DFT results

Q: What does B3PW91 give for SrV4O10 (P-1) (remark: doubtful)?
A: The calculated max. energy gap near EF is 2.253 eV.

Task: estimate the MACE-MPA-0 (machine-learned potential) result for LaAl2C2 (P-3m1).
Answer: formation energy from the elements -0.32 eV per atom

Task: estimate the r2SCAN result for Al2CO(110) (I-42d) (d_slab = 7.8 Å).
Answer: specific surface energy 2.09 J/m²

Task: estimate the HSE06 result for BaMgS2 (Pmmn).
Answer: formation energy from the elements -1.94 eV per atom

Task: estimate the WC result for In_Al (site 1 of 7) in GaAl7N7As (Pm) (1 of 14 replaced) (remark: doubtful: it includes the strain energy of another functional's geometry).
Answer: substitutional energy 2.59 eV

Q: What does HSE06 give for Sb_S in MgZn3S4 (I-42m) (1 of 16 replaced)?
A: The calculated electronic gap between occupied and empty levels is 0.000 eV.

Q: What does PET-MAD-S 1.6+D3(BJ) (machine-learned potential) give for K2SCl6 (Fm-3m)?
A: The Voigt–Reuss–Hill shear modulus is 14.47 GPa, the Hill-averaged Young's modulus is 35.13 GPa, the C11 is 33.92 GPa, the C12 is 13.72 GPa, the C44 is 18.42 GPa and the Poisson's ratio (Voigt–Reuss–Hill average) is 0.214.

Task: estimate the HSE06 result for neutral V_Ag in RbKAgP (Amm2) (32-atom cell, chemical potentials of the pure elements) (remark: doubtful: it includes the strain energy of another functional's geometry).
Answer: formation energy E_f 1.84 eV

Task: estimate the r2SCAN result for Sb_Si in LiNi2Si (Fm-3m) (1 of 8 replaced).
Answer: lattice parameter a 5.546 Å, average distance from the impurity site to the 8 nearest atoms 2.529 Å and volumetric strain based on volume per atom 3.365 %

Q: What does HSE06 give for S_O in MgSeO4 (I-4) (1 of 16 replaced)?
A: The lattice parameter a is 5.463 Å, the unit cell dimension c is 7.908 Å, the mean nearest-neighbor distance dNN of the dopant site is 2.104 Å and the volumetric strain based on volume per atom is 2.123 %.

Q: What does PBEsol give for HfPtGe(001) (Pnma) (d_slab = 15.3 Å)?
A: The electron work function is 4.27 eV.

Task: estimate the HSE06 result for As_Sb in In3AlP2Sb2 (Cmm2) (1 of 8 replaced).
Answer: substitutional energy -0.51 eV

Q: What does TASK give for a free-standing 2D crystal of YHSe2?
A: The ionization energy is 6.46 eV.

Q: What does r2SCAN give for H substituting for O (site 3 of 3) in Ta2Cr2O11 (R-3m) (1 in 22)?
A: The cell spin magnetic moment is 1 Bohr magnetons.

Q: What does revTPSS give for Cs2KMoBrCl5 (I4mm) (remark: doubtful: it includes the strain energy of another functional's geometry)?
A: The ΔE_mix vs. Fm-3m Cs2KMoBr6 and Fm-3m Cs2KMoCl6 is 64.32 meV atom⁻¹.

Task: estimate the r2SCAN+D3(BJ) result for BaAl2Te4(100) (P4/nbm) (d_slab = 12.7 Å).
Answer: ionization energy 5.71 eV